Calculated properties

crystal, space group, system, method, C_Q(⁶⁹Ga) [MHz], atomic spin population (Voronoi partitioning) [electrons]
wurtzite GaN, P63mc, "Fe on Ga's site next to a vacancy of N, charge 0, spin 2, about Cs symmetry, nucleus: Ga with 4 N at 1.91 to 1.96 Å, 3.21 Å from the atom with the most spin, mean of 2 alike", PBEsol on HSE06 geometries, -7.97, 0.009